First-principles data

PBEsol on rescaled r2SCAN geometries run on IrO2 (space group #136), S(i) migration, stable configuration: substitutional S on the O sublattice plus the ejected O atom (remark: not checked against measurements) finished: migration barrier for diffusion in three dimensions (without zero-point energy) = 2.27 eV, migration barrier for diffusion in three dimensions (with zero-point energy from r2SCAN) = 2.24 eV
harmonic transition-state theory on optB88-vdW//rev-vdW-DF2 run on the reaction NH3* → NH2* + H* on Al/Cu-terminated θ-CuAl2(101) (remark: the same calculation in rev-vdW-DF2 missed its lab check on barriers) finished: log10 of the forward rate constant in s⁻¹ (200 °C) = 4.9, log10 of the forward rate constant in s⁻¹ (300 °C) = 6.2, log10 of the forward rate constant in s⁻¹ (400 °C) = 7.2, log10 of the backward rate constant in s⁻¹ (300 °C, per site at unit coverages) = 2.4, log10 of the reaction probability per collision from the gas (300 °C) = -2.6
ωB97X-D3(BJ) run on homogeneous gas-phase protolytic reaction between B(CH3)3 and HBr producing BBr(CH3)2 and CH4 finished: B-C distance (reacting bond in the first reactant) = 1.58 Å, B-C Mayer bond order (reacting bond in the first reactant) = 1.19, Hirshfeld charge on the B in the first reactant = 0.20 e, H-Br distance (reacting bond in the second reactant) = 1.42 Å, H-Br Mayer bond order (reacting bond in the second reactant) = 0.99
r2SCAN+rVV10 run on sphalerite-type ZnS(110), clean surface, etch step HF(g) → F (on 1 Zn) + H (on 1 S), with the surface's Zn-S parted (HF splitting its H-F bond, starting over Zn and S), cell area 1.22 nm² (remark: not checked against measurements; the product is barely a minimum) finished: reaction energy (from the separated reactants to the product) = 0.26 eV
HISS run on 4H-SiC, nearest-neighbor Ti(Si)–Mg(Si) pair, hk configuration on Si sites, total magnetic moment 3 μ_B for q = +1 and 2 μ_B for q = 0 (remark: the spin is unsure; the pair isn't bound at some charges; such values missed their lab check) finished: vertical emission energy if radiative (electron capture at charge +1) = 2.91 eV, vertical photoionization energy (hole release from charge +1) = 0.77 eV
rev-vdW-DF2 run on SiH3N(CH3)2 adsorbed on the N(CH3)2-precovered, Si-terminated C54-TiSi2(111) surface (3.7 N(CH3)2/nm²), A = 1.36 nm² (remark: this method missed its lab check on clean surfaces; an adsorbed state may be short-lived; it may split as it lands) finished: adsorption energy (negative if bound) = -0.40 eV
r2SCAN+rVV10 run on Ru(0001) with a (2×2) O adlayer at quarter-monolayer coverage in hcp hollows, band of the Hf-N stretch of N bonded to two C and Hf (mixed with the rock of CH3 bonded to N; the higher in wavenumber of 2 such; one mode per cell) at the reacting site after the step Hf(NMe2)4 → Hf(NMe2)3* + NMe2*, simulation cell of 1.0 nm² (remark: such values missed their lab check in r2SCAN+rVV10; the product may have lower forms) finished: harmonic wavenumber = 538 cm-1
rev-vdW-DF2 run on Al(CH3)3F adsorbed on the ZrAl3(110) surface, D0₂₃ structure, Al-terminated finished: shortest bond from adsorbate Al to surface Al = 3.17 Å, shortest bond from adsorbate C to surface Al = 2.23 Å, shortest bond from adsorbate F to surface Al = 1.84 Å, longest Al-C bond length within the adsorbate = 2.12 Å, Al-F bond length within the adsorbate = 1.83 Å
rev-vdW-DF2 run on SiH3N(CH3)2 adsorbed on Si-terminated MnP-type RhSi(011) (axes b < a < c) precovered with 7.6 Cl per nm², A = 1.58 nm² (remark: the layer rearranges into a higher form than its reference, and a lower one may exist) finished: longest Si-H bond length within the adsorbate = 1.71 Å
ωB97M-V/SMD//B3LYP-D4 run on third intermediate in the aqueous cleavage of the Si-N bond of Si(NH2)3-NH2 (a cluster model of silicon nitride) by HF2⁻ with NH4⁺, 3 further explicit waters, etchant at 1 mol/L, its parts already together, associative path; at this point: adduct finished: Si-N Wiberg bond order (bond to the leaving group) = 0.44, intrinsic atomic orbital charge on the central Si = 1.79 e, intrinsic atomic orbital charge on the leaving N = -0.79 e, Si-F Wiberg bond order (new bond) = 0.49
rev-vdW-DF2//r2SCAN+rVV10 run on CoCp2 adsorbed on hydroxylated wurtzite ZnO(0001), with 5.6 bridging OH per nm², coverage 0.92 per nm², reacted: split into CoC5H5 (on O) and C5H5 (on Zn), 5 Co-C bonds opened (remark: not checked against measurements; the slab has an unscreened polarization field; other products may be lower) finished: reactive adsorption energy from the gas (negative if exothermic) = -1.29 eV
r2SCAN run on amorphous Ga-Zn mixed oxide with a molar Ga-to-Zn ratio of 1:2, Zn atom (bonded to 4 O; 2.46 Å from the defect) at interstitial H (charge +1; as a hydroxyl; nearest metals Zn at 2.4 Å, Zn at 2.5 Å, Ga at 2.6 Å, Zn at 2.7 Å and Ga at 3.4 Å) (remark: such values missed their lab check; a learned potential made the glass; includes a lasting rearrangement of the glass) finished: quadrupole coupling C_Q of ⁶⁷Zn = 29.8 MHz, field-gradient asymmetry η = 0.57